Calculated properties

MnNiGa2 (space group C2/m) by DFT (r2SCAN) -> calculated band gap 0.0 eV
orthorhombic U2MnO6 (space group No. 71) by hybrid DFT (HSE06) -> calculated band gap 2.6 eV
Rb6Mg5Br2Cl14 (space group I4mm) by evGW0 -> calculated band gap 7.2 eV
orthorhombic Lu2SeS2 (space group No. 71) by r2SCAN+rVV10 -> calculated band gap 2.0 eV
Na2InGaGe4N8 (space group P-4) by hybrid DFT (HSE06) -> calculated band gap 2.8 eV
Hg3ZnF4 (space group P21/c) by hybrid DFT (HSE06) -> calculated band gap 2.4 eV
monoclinic Be13C5N2 (space group No. 5) by DFT (r2SCAN) -> calculated band gap 1.8 eV
Al34(NH)4(NH2)N31 (space group Cm) by hybrid DFT (HSE06) -> calculated band gap 5.1 eV
orthorhombic GdBO3 (space group No. 62) by hybrid DFT (HSE06) -> calculated band gap 6.5 eV
orthorhombic AlNdCaO4 (space group No. 65) by DFT (r2SCAN) (remark: 4f levels left out) -> calculated band gap 3.7 eV
rhombohedral Al2Ba3Te6 (space group No. 167) by hybrid DFT (HSE06) -> calculated band gap 2.6 eV
monoclinic OsC2O2I2 (space group No. 14) by hybrid DFT (HSE06) -> calculated band gap 3.3 eV
BiCuOS (space group P4/nmm) by hybrid DFT (HSE06) -> calculated band gap 1.5 eV; vs experiment: band gap = 1.07 eV (approximate)
trigonal Ag3O (space group No. 162) by hybrid DFT (HSE06) -> calculated band gap 0.0 eV
trigonal Th2CsAs2P (space group No. 156) by HSE06 with spin-orbit coupling -> calculated band gap 1.1 eV
orthorhombic ZnMgAs2 (space group No. 29) by hybrid DFT (HSE06) -> calculated band gap 1.0 eV
Al2PuN3 (space group Cmc21) by hybrid DFT (HSE06) -> calculated band gap 1.6 eV
rhombohedral W6TeI10 (space group No. 155) by r2SCAN+rVV10 -> calculated band gap 1.8 eV
LiTa5O13 (space group Pmc21) by hybrid DFT (HSE06) -> calculated band gap 3.9 eV
trigonal MoHfNa2O6 (space group No. 163) by DFT (r2SCAN) -> calculated band gap 3.1 eV
cubic Ga3ZnLiAs4 (space group No. 215) by r2SCAN+rVV10 -> calculated band gap 0.8 eV
cubic PaTlO3 (space group No. 227) by DFT (r2SCAN) -> calculated band gap 1.2 eV
alpha-AlLiO2 by DD-r2SCANH -> calculated band gap 10.7 eV
monoclinic Ca16Si7PoO32 (space group No. 6) by PBE0 -> calculated band gap 5.1 eV
tetragonal Ni2NbSi2 (space group No. 139) by DFT (r2SCAN) -> calculated band gap 0.0 eV
tetragonal Be3MgTe4 (space group No. 121) by hybrid DFT (HSE06) -> calculated band gap 2.8 eV
Ba9Pd6O2 (space group R-3) by DFT (PBEsol) -> calculated band gap 0.0 eV
KAl(CN2)2 (space group P-4n2) by hybrid DFT (HSE06) -> calculated band gap 4.8 eV
triclinic Sn14Ti4RhBiO40 (space group No. 2) by r2SCANh -> calculated band gap 1.5 eV
monoclinic TaTi7Hf3GdO24 (space group No. 6) by hybrid DFT (HSE06) -> calculated band gap 4.8 eV
monoclinic AuGd15Ca8O32 (space group No. 12) by hybrid DFT (HSE06) -> calculated band gap 3.2 eV
Nb3C2 (space group Fddd) by DFT (r2SCAN) -> calculated band gap 0.0 eV